Task: estimate the PET-OMat-S (machine-learned potential) result for NiAg3In2 intermetallic (P-3m1, trigonal).
Answer: bulk modulus B_0 90 GPa

Q: What does PET-OMat-S (machine-learned potential) give for TaMoCoPt intermetallic (Pmmm, orthorhombic)?
A: The bulk modulus B_0 is 232 GPa.